[DFT (PBEsol)] Zr2VMnGe2 (P-4m2), (001) surface, 14.1 Å film: average nearest-neighbor distance = 2.586 Å, geometric slab thickness excluding atomic radii = 11.65 Å, smallest interatomic separation = 2.523 Å
[HSE06+D3] PdSnSe4 (C2/m), sheet, 4 layers: average nearest-neighbor distance = 2.536 Å, thickness between the outermost atoms = 20.14 Å, mean spacing of neighbouring layers = 5.721 Å